First-principles data

HSE06 predicts that Ga substituting for As in SrFe2PAs (I4mm) (1 in 5) has a density of states within about 0.4 eV of the Fermi level of 0.301 states/eV per atom.
BLYP gives AgLaBaS₃ (P2₁/m, monoclinic) a calculated band gap of 1.59 eV.
PBEsol gives magnesium selenide (MgSe) (Cm, monoclinic) a mean electron mass of 0.19 electron masses.
vdW-DF3-opt1 predicts that a (100)-oriented GaZn₂CuSr surface (Imm2, orthorhombic) (8.5 Å film) has a density of states within about 0.2 eV of the Fermi level of 0.572 states/eV per atom.
v2-sregTM gives the (100) surface of Sr2Sb2Te (I4/mmm) (8.6 Å film) an electron affinity of 3.86 eV.
r²SCAN gives C-site N (next to 3 Si) in SnSi₆C₇ (R3, rhombohedral) (14.3% N) a lattice constant a of 8.260 Å, a lattice constant c of 7.703 Å, a mean distance from the doped site to its 3 nearest neighbours of 1.858 Å and a change in volume per atom of -1.593 %.
r²SCAN gives PbCdK₂O₄ (P2/m, monoclinic) a mean distance from K to its 6 nearest neighbours of 2.727 Å.
HSE06 predicts that the (010) surface of SrLaAgSTe2 (Cmcm) (7.2 Å film) has an electron affinity of 2.69 eV.
PBEsol gives In-site Bi in In₂Ti₅N₃ (R3̄m, rhombohedral) (1 in 8) a density of states within about 0.4 eV of the Fermi level of 0.550 states/eV per atom.
PET-OMat-S (machine-learned potential) gives neutral Zn on the Fe site in Zn₂Ir₃Fe (Cmmm, orthorhombic) (36-atom cell, from the pure elements) a defect formation energy of -0.17 eV.
r²SCAN gives a (100)-oriented ordered In₀.₆Al₀.₄Sb surface (Imm2, orthorhombic) (4.5 Å film) a surface energy of 0.43 J/m².
PET-MAD-S 1.6 (machine-learned potential) predicts that Zr₂Hf₂N₃ (C2/m, monoclinic) has a volume of 13.6 Å³ per atom.